* low-cristobalite SiO2(101) carrying 4.9 single silanol (≡Si–OH) sites per nm², etch step (*O)3SiCl + HCl(g) + H2O(g) → (*O)2SiCl2 + *OH + H2O(g) (HCl breaking the Si-O back bond, with H2O as the proton's relay), 1.63 nm² supercell: HSE06-D3(BJ)//r2SCAN+rVV10 (remark: not checked against measurements; a better way to the gas may need less) desorption energy of the gaseous product 0.34 eV
* 2×1-reconstructed Si(100) slab with both atoms of every dimer singly H-terminated, surface Si atom (bonded to H and 2 Si; 0.1 Å above the adsorbate-free surface's top heavy atom) beside adsorbed atomic H, θ = 0.85 nm⁻²: r2SCAN ΔSCF on r2SCAN+rVV10 geometries (remark: its lab check passed, but had no case like this; a bond of the surface opens; less sure, as electrons probably drifted into a level that the hole pulls down) core-level Si 2p3/2 binding energy (from the vacuum level of the adsorbate-free surface, calibrated to one measured line) 104.01 eV, core-level Si 2p3/2 binding-energy shift (relative to the substrate's own line) 0.16 eV, final-state (screening) part of the Si 2p3/2 shift (relative to the substrate's own line) 0.11 eV